Simulation summary

non-crystalline SiO2 with Si-CH3 groups at 4.1 per nm², recoil ejection of Si from the surface, 28.22 eV primary knock-on atom Si, 5.60 Å deeper than the outermost atom, 4 Si–O bonds to the slab, directed along the normal toward vacuum, 1.45 nm² cell, 0 K, one simulation by r²SCAN molecular dynamics (remark: a learned potential made the glass) => displacement of Si along the outward surface normal after 3.97 fs 0.54 Å, displacement of Si along the outward surface normal after 8.38 fs 1.07 Å, displacement of Si along the outward surface normal after 12.32 fs 1.51 Å, displacement of Si along the outward surface normal after 17.44 fs 2.02 Å, displacement of Si along the outward surface normal after 23.29 fs 2.54 Å, displacement of Si along the outward surface normal after 30.13 fs 3.06 Å